* Ba2CrRuO6 in P63mc, transition: Curie: r2SCAN linear response, mean field mean-field Curie temperature by linear response 960 K
* NaY2InSe4 in C2/m: r2SCAN+rVV10 net magnetic moment 0.00 μB/atom
* CuMnVO6 in P3: DFT (r2SCAN) volume 9.5 Å³/atom
* CsLiCl2 in I-4m2: r2SCAN+rVV10 calculated band gap 6.10 eV
* NiBe8 in I4/mmm: DFT (r2SCAN) net magnetic moment 0.00 μB/atom
* LaAuSn in F-43m: DFT (r2SCAN) density 8.93 g/cm³, energy above competing phases -78 meV/atom, cohesive energy 4.47 eV/atom
* zirconium monobromide (ZrBr) in P3m1: r2SCAN+rVV10 density 5.71 g/cm³, energy above competing phases 51 meV/atom, cohesive energy 4.86 eV/atom, states at Fermi level 0.44 per eV per atom
* Cs4Mn3F13 in P4/mmm: hybrid DFT (HSE06) calculated band gap 1.28 eV
* MnRh6B3 in P63mc: DFT (r2SCAN) formation energy -0.35 eV/atom
* HgWO4 in C2/c: hybrid DFT (HSE06) calculated least direct gap 4.21 eV, density 8.86 g/cm³, energy above competing phases 9 meV/atom; vs experiment: density 9.212 g/cm³ (monoclinic)
* gamma-lithium metaborate, temperature: 3200: PET-MAD, by classical dynamics at 300 K linear thermal expansion at 300 K in dynamics under a universal potential 14.1 10⁻⁶/K
* cobalt aluminate (CoAl2O4) in Fd-3m: DFT (r2SCAN) bulk modulus 212 GPa
* K3Ba2CaBi3 in Imm2: hybrid DFT (HSE06) calculated band gap 1.23 eV
* WMo2S5 in Cm: hybrid DFT (HSE06) calculated least direct gap 0.89 eV
* silver(II) fluoride (AgF2) in C2: DFT (r2SCAN) formation energy -1.27 eV/atom; vs experiment: AgF2 (Pbca): formation enthalpy -354 kJ/mol (298.15 K)
* Sc3ZrAl2Si4 in Amm2: DFT (PBE) formation energy -0.70 eV/atom